Computed values

At the r2SCAN+rVV10 on r2SCAN geometries level, the recoil ejection of SiCl3 from the surface of Si(100)-(2×1):H surface (initially one H per dimer atom) with HCl added at a coverage of 3.4 nm⁻² (COM kick to SiCl3 along the outward normal, 1 Si-Si bond to slab, group's Si at depth 1.19 Å from topmost atom, A_cell = 1.18 nm², T = 0 K) (remark: the same calculation in r2SCAN missed its lab check on differences between elements' cohesive energies) shows a frozen-atom removal energy (to take neutral SiCl3 far away with every atom frozen) of 3.21 eV.